When a Zn atom (neighbours O at 1.87 and 1.95 Å; H at 1.96 Å; nearest metal Ga at 2.54 Å; 1.85 Å from the defect) at an O vacancy holding one H (charge 0; as H on metal; the missing O was bonded to 1 Ga and 2 Zn; nearest metals Zn at 1.9 Å, Ga at 1.9 Å, Zn at 2.2 Å, Ga at 2.8 Å and Zn at 2.9 Å) in amorphous InGaZnO4 (a-InGaZnO4) is calculated with LAK on r2SCAN geometries (remark: a learned potential made the glass; the structure isn't a minimum in HSE06; this form is never the stable one in HSE06), the s-orbital spin population in the atom's PAW sphere is 0.072 electrons, the p-projected spin density integrated over the atomic PAW sphere is 0.074 electrons and the spin-up minus spin-down d occupation in the atom's PAW sphere is 0.009 electrons.